Calculated properties

non-crystalline SiO₂ bearing 4.1 surface OH groups per nm², reaction O-H* + GaMe3 → O-GaMe2* + CH4 (first ligand exchange), cell area 1.45 nm² | rev-vdW-DF2//r2SCAN+rVV10 (remark: r2SCAN+rVV10 missed its lab check on barriers; one patch of a glass that a learned potential made) | ΔE‡ relative to the adsorbed reactants: 0.28 eV | energy of the transition state with respect to the infinitely separated reactants: -0.38 eV | backward activation energy from the adsorbed product complex: 1.32 eV | effective barrier with desorption included (largest climb from any state to a later one along the reaction path): 0.28 eV
Si(110) with a single hydrogen atom chemisorbed on each first-layer silicon atom, etch step (*Si)(*SiH)2SiBr + HF(g) → (*Si)(*SiH)SiBrF + *SiH2 (HF breaking the Si-Si chain bond), cell area 1.25 nm² | HSE06-D3(BJ)//r2SCAN+rVV10 (remark: r2SCAN+rVV10 missed its lab check on barriers) | reaction barrier measured from the adsorbed initial state: 2.43 eV | ETS (relative to separated reactants): 2.21 eV | Ea,rev: 1.72 eV